Computed values

| compound | system | functional | remark | electron affinity [eV] |
|---|---|---|---|---|
| zirconium tin sulfide ZrSn₃S₈ | free-standing 2D crystal, -1.2% biaxial strain in its plane | HSE06 | - | 5.58 |
| indium gallium sulfide InGaS₂ | free-standing 2D crystal, on the lattice of InGaSe2 | PBE | - | 5.09 |
| IrNbS4 | sheet | rSCAN | - | 5.10 |
| PtO2 | sheet, -0.8% biaxial strain in its plane | PW91 | - | 5.51 |
| WAsBr | sheet, +1% biaxial strain in its plane | BLYP | doubtful | 4.77 |
| W₂SSe₃ | free-standing 2D crystal | PBEsol | doubtful | 3.43 |
| ZrNBr | free-standing 2D crystal, +2% biaxial strain in its plane | optB88-vdW | - | 5.05 |
| Sb₂SeTe₂ | free-standing 2D crystal, -1.5% biaxial strain in its plane | PBE+D3(BJ) | doubtful | 3.86 |
| tin magnesium oxide SnMgO₂ | free-standing 2D crystal, -3% uniaxial strain along a shortest lattice vector | PBE | doubtful | 1.22 |
| In₂SeS | free-standing 2D crystal, +2.4% uniaxial strain along a shortest lattice vector | PBE+D3 | doubtful | 4.70 |
| HfSnS₂Se₂ | free-standing 2D crystal, +1% uniaxial strain along a shortest lattice vector | r2SCAN | doubtful | 6.12 |
| Li₄OI₂ | free-standing 2D crystal, +0.75% biaxial strain in its plane | PBEsol | - | 1.59 |